Computed values

With HSE06, we obtain for N on O's site next to Sn on In's site in bixbyite In2O3 in Ia-3 (charge +1, spin 1/2, on the In site with 6 O at a mean 2.18 Å, about C1 symmetry, nucleus: In with 5 O at 2.09 to 2.24 Å and 1 N at 2.51 Å, 2.51 Å from the atom with the most spin) (remark: the isotropic part lacks core polarization) a principal ¹¹⁵In hyperfine coupling constant of smallest magnitude of -183 MHz, a ¹¹⁵In A-tensor principal component (middle in magnitude) of -221 MHz and an A(¹¹⁵In) principal value (largest in magnitude) of -223 MHz. With HSE06, we obtain for O on P's site next to Si on In's site in zinc-blende InP in F-43m (charge +1, spin 1/2, about Cs symmetry, nucleus: In with 4 P at 2.55 to 2.58 Å, 4.17 Å from the atom with the most spin, mean of 2 alike) (remark: this charge is never the stable one; the isotropic part lacks core polarization) a principal ¹¹⁵In hyperfine coupling constant of smallest magnitude of 51.4 MHz, a ¹¹⁵In A-tensor principal component (middle in magnitude) of 52.4 MHz and an A(¹¹⁵In) principal value (largest in magnitude) of 62.7 MHz.